crystal, space group, system, functional, remark, result
HfO2, Pca21, "Ti on Hf's site next to interstitial H, charge -3, C1 symmetry, local vibrational mode: the highest of 3", HSE06 at r2SCAN's lattice, -, harmonic vibrational frequency 1552 1/cm
"β-Si₃N₄(0001) (NH₂: 6.0 nm⁻², NH: 6.0 nm⁻²)", -, "band of the symmetric N-C stretch of CH3 bonded to N (one mode per cell) at the reacting site after the step N-H* + Mo(NtBu)2(NMe2)2 → N-Mo(NtBu)2(NMe2)* + HNMe2, in-plane cell area of 1.5 nm²", PBEsol, such values missed their lab check in r2SCAN+rVV10; the product may have lower forms, harmonic frequency 977 1/cm
α-cristobalite SiO2(101) with 4.9 single silanols per nm², -, "band of the torsion of OH bonded to Hf (one mode per cell) at the reacting site after the step Hf-O-H* + SiMe3(NMe2) → Hf-O-SiMe3* + HNMe2 (earlier: HfCl4 binds at O-H and loses Cl as HCl, then H2O replaces the grafted group's Cl with OH, releasing HCl (three times)), 1.6 nm² cell", rev-vdW-DF2, "such values missed their lab check in r2SCAN+rVV10; another conformer than in r2SCAN+rVV10; the product may have lower forms; less sure, as it couples to atoms that were held", harmonic frequency 445 1/cm
OH-terminated α-Al₂O₃(0001) with 15.3 bridging OH nm⁻², -, "band of the bend of OH bonded to two Al (mixed with the rock of CH3 bonded to Al; the 4th highest in wavenumber of 4 such; one mode per cell) at the reacting site after the step O-SiMe3* + AlMe3 → O-AlMe2* + SiMe4 (earlier: SiMe3(NMe2) binds at O-H and loses NMe2 as HNMe2), in-plane cell area of 1.4 nm²", rev-vdW-DF2, "such values missed their lab check in r2SCAN+rVV10; the product may have lower forms; less sure, as it couples to atoms that were held", harmonic frequency 643 1/cm